With r²SCAN+rVV10, we obtain for L12 Pt3Ag (Pm-3m) a rigidity modulus of 69 GPa and a modulus of elasticity of 189 GPa. Calculations on monoclinic Mg31AuC48 (Cm) with r2SCAN meta-GGA yield a rigidity modulus of 64 GPa and a modulus of elasticity of 162 GPa.